PbCdOS (P63mc) by r2SCAN → computed energy band gap 2.2 eV
Ag3TeF8 (C222) by r2SCAN → computed energy band gap 0.0 eV
ordered CuBr0.5Cl0.5 (I-42d) by HSE06 → computed energy band gap 2.3 eV
C14H10CoN6O4 (Cc) by HSE06 → computed energy band gap 4.1 eV
C5H6N2O2 (Ibam) by HSE06 → computed energy band gap 4.5 eV
Fe2GaO4 (C2/c) by HSE06 → computed energy band gap 1.1 eV
hafnium pyroarsenate (C2/c) by HSE06 → computed energy band gap 6.0 eV
RbCuCdSe2 (Cmme) by HSE06 → computed energy band gap 2.6 eV